Computed values

Al1 Co2 La1 O5 (P3) by r2SCAN+U => calculated density 5.89 g/cc, ΔE vs. competing phases 91 meV/atom